DFT results

boron nitride (P6̄m2), +1.5% uniaxial strain along [0001] by r2SCAN+rVV10 → lowest optical phonon at the zone centre (negative if imaginary) 50.94 cm⁻¹
Dy2AsO2 (I4/mmm) by SevenNet-l3i5 (machine-learned potential) → elastic constant C44 10.92 GPa, Poisson's ratio (Hill average) 0.325
PbMg4SeTe4 (I4/mmm), at 4 GPa by r2SCAN meta-GGA (remark: doubtful) → mean electronic relative permittivity 9.890, long-wavelength refractive index (mean over directions) 3.145
ZnAl2HfO6 (R3) by r2SCAN+D3(BJ)-ATM → formation energy -3.1 eV/atom
Zn₂GeSiSb₄ (I4̄) by PET-OMAD-S+D3(BJ) (machine-learned potential) → lowest optical phonon at the zone centre (negative if imaginary) 50.74 cm⁻¹, mean lattice thermal conductivity at 300 K 13.94 W/(m K), lattice thermal conductivity across the c axis at 300 K 14.37 W/(m K), lattice thermal conductivity along the c axis at 300 K 13.08 W/(m K), mean lattice thermal conductivity at 300 K with a single isotope of each element 14.30 W/(m K)
In5AsSb4 (I-4) by AM05 → calculated band gap 0.0 eV
ScPtNiIn (I4̄m2) by optPBE-vdW → volume 17 Å³/atom
Ag₄SnSb (P4/mmm) by DFT (PBEsol) → volume 20 Å³/atom
A15 V3Pt (Pm-3n) by rVV10 → formation energy -0.4 eV/atom
Sn₃Ge₅ (P4̄m2), +1.5% biaxial strain in the (110) plane, other dimensions held by DFT (PBEsol) → density of states within about 0.2 eV of the Fermi level 0.080 states/eV per atom, energy relative to the unstrained cell 4.694 meV/atom, mean in-plane stress, positive in tension 1.764 GPa
Sn₇Se₂Te₅ (C2/m), +4.5% shear strain between [100] and [010] by DFT (PBEsol) → energy relative to the unstrained cell 10.52 meV/atom, shear stress 2.528 GPa
aluminium phosphide (P4₂/mnm) by PET-OMat-S (machine-learned potential) → lowest optical phonon at the zone centre (negative if imaginary) 50.99 cm⁻¹
Zr₂TiCu (P4/mmm) by DFT (PBEsol) → lattice constant a 3.062 Å, lattice constant c 7.727 Å, density 6.735 g/cm³, mean distance to the nearest neighbour 2.863 Å
In₄AlPAs₄ (R3m) by HSE06 hybrid DFT → lattice constant a 4.230 Å, lattice constant c 51.82 Å, density 5.069 g/cm³, mean distance to the nearest neighbour 2.560 Å, shortest distance from Al to its first shell of neighbours 2.455 Å, longest distance from Al to its first shell of neighbours 2.546 Å
CoAuAg₂ (R3m), on the lattice of PtAuAg2 by r2SCAN meta-GGA (remark: without LO-TO splitting) → highest zone-center phonon 191 cm-1
YAl₃N₄ (R3m) by DFT (PBEsol) → volume 12 Å³/atom
inverse perovskite La₃InO by HSE06 hybrid DFT → volume 26 Å³/atom
Cs₂LiRhCl₆ (P3̄m1) by DFT (PBEsol) → static dielectric constant 7
calcium indate (Cmcm) by HSE06 hybrid DFT → formation energy -2.0 eV/atom
TeSeO6 (R32), 2 + 2 superlattice by PET-MAD-S 1.6 (machine-learned potential) → volume 10 Å³/atom
FeRh3AlGa (I4/mmm) by DFT-LDA → formation energy -0.6 eV/atom
Ta₂W₂Ru (C2/m) by MS-B86bl → volume 16 Å³/atom
La₃Te₂S (P3̄m1), at 2 GPa by r2SCAN meta-GGA → resistivity from phonons at 300 K (in the basal plane) 44.58 μΩ cm, resistivity from phonons at 300 K (along c) 34.19 μΩ cm, electron-phonon coupling constant λ 0.430, electrons' mean free path at 300 K 4.739 nm
ZrNbRe2 (P4/mmm), +3.38% shear strain between [100] and [001] by HSEsol (remark: without LO-TO splitting) → highest zone-center phonon 299 cm-1